At the PBEsol+DMFT level, Mn2FeGa (P4/mmm) shows a maximum PM-phase persistent d-shell moment of 2.074 μ_B and a max. instantaneous d moment of 2.733 μ_B. According to PBEsol+DMFT, CoC2N2S2 (C2/m) has a maximum PM-phase persistent d-shell moment of 2.778 μ_B and a max. instantaneous d moment of 2.834 μ_B. At the PBEsol+DMFT level, LaCuNiP2 (No. 119) shows a maximum PM-phase persistent d-shell moment of 0.041 μ_B, a max. instantaneous d moment of 0.985 μ_B and an effective mass enhancement of 1.101. At the PBEsol+DMFT level, RhSn2 (No. 140) ((001)-plane biaxial strain: -1%) shows a maximum PM-phase persistent d-shell moment of 0.054 μ_B, a max. instantaneous d moment of 1.149 μ_B and an effective mass enhancement of 1.057. At the PBEsol+DMFT level, W3VCN (No. 44) shows a maximum PM-phase persistent d-shell moment of 0.163 μ_B, a max. instantaneous d moment of 1.792 μ_B and an effective mass enhancement of 1.116. At the PBEsol+DMFT level, titanium monosulfide (TiS) (No. 63) shows a maximum PM-phase persistent d-shell moment of 0.208 μ_B, a max. instantaneous d moment of 1.622 μ_B and an effective mass enhancement of 1.290. At the PBEsol+DMFT level, La2NiN2 (No. 139) shows a maximum PM-phase persistent d-shell moment of 0.015 μ_B, a max. instantaneous d moment of 0.870 μ_B and an effective mass enhancement of 1.094. At the PBEsol+DMFT level, CuO (P42/mmc) shows a maximum PM-phase persistent d-shell moment of 0.831 μ_B and a max. instantaneous d moment of 0.937 μ_B. At the PBEsol+DMFT level, Al2TaNbS8 (No. 71) shows a maximum PM-phase persistent d-shell moment of 0.064 μ_B, a max. instantaneous d moment of 1.641 μ_B and an effective mass enhancement of 1.023. According to PBEsol+DMFT, VRu3 (No. 221) has a maximum PM-phase persistent d-shell moment of 0.150 μ_B, a max. instantaneous d moment of 1.835 μ_B and an effective mass enhancement of 1.225. According to PBEsol+DMFT, 1T-palladium diselenide (No. 164) (P = 4 GPa) has a maximum PM-phase persistent d-shell moment of 0.032 μ_B, a max. instantaneous d moment of 0.942 μ_B and an effective mass enhancement of 1.032. According to PBEsol+DMFT, ScFeB2O6 (R-3) (remark: not the ground state) has a maximum PM-phase persistent d-shell moment of 4.734 μ_B and a max. instantaneous d moment of 4.758 μ_B. According to PBEsol+DMFT, Nb2Ta (No. 12) (uniaxial [100] strain of +0.5%) has a maximum PM-phase persistent d-shell moment of 0.161 μ_B, a max. instantaneous d moment of 1.737 μ_B and an effective mass enhancement of 1.078. At the PBEsol+DMFT level, Li3NbSeTe3 (R3m) shows a maximum PM-phase persistent d-shell moment of 0.092 μ_B and a max. instantaneous d moment of 1.704 μ_B. At the PBEsol+DMFT level, Ta4CoP (No. 97) shows a maximum PM-phase persistent d-shell moment of 0.121 μ_B, a max. instantaneous d moment of 1.461 μ_B and an effective mass enhancement of 1.085. According to PBEsol+DMFT, ZrTiNi2Ge4 (P4mm) has a maximum PM-phase persistent d-shell moment of 0.154 μ_B, a max. instantaneous d moment of 1.625 μ_B and an effective mass enhancement of 1.228. At the PBEsol+DMFT level, MnHfF6 (No. 148) (lattice fixed to that of MnTiF6) shows a maximum PM-phase persistent d-shell moment of 4.908 μ_B and a max. instantaneous d moment of 4.918 μ_B. According to PBEsol+DMFT, CoAuCu (No. 156) has a maximum PM-phase persistent d-shell moment of 1.521 μ_B, a max. instantaneous d moment of 1.830 μ_B and an effective mass enhancement of 5.893. At the PBEsol+DMFT level, marcasite-type FeSe2 (Pnnm) shows a maximum PM-phase persistent d-shell moment of 0.066 μ_B and a max. instantaneous d moment of 1.505 μ_B. At the PBEsol+DMFT level, NiZrF6 (No. 225) ((001)-plane biaxial strain: -1.5%) shows a maximum PM-phase persistent d-shell moment of 1.927 μ_B and a max. instantaneous d moment of 1.946 μ_B. At the PBEsol+DMFT level, TaCo2Ga (No. 225) shows a maximum PM-phase persistent d-shell moment of 0.496 μ_B, a max. instantaneous d moment of 1.461 μ_B and an effective mass enhancement of 1.881. According to PBEsol+DMFT, NaMoCl6 (No. 148) (under uniaxial strain of +3% in the [0001] direction, other dimensions fixed) has a maximum PM-phase persistent d-shell moment of 0.925 μ_B, a max. instantaneous d moment of 1.816 μ_B and an effective mass enhancement of 1.809. According to PBEsol+DMFT, CrPb3SeTe3 (No. 160) has a maximum PM-phase persistent d-shell moment of 4.229 μ_B and a max. instantaneous d moment of 4.327 μ_B. At the PBEsol+DMFT level, Sr2RuHgO6 (No. 12) (lattice fixed to that of Sr2RuZnO6) shows a maximum PM-phase persistent d-shell moment of 1.743 μ_B and a max. instantaneous d moment of 2.260 μ_B.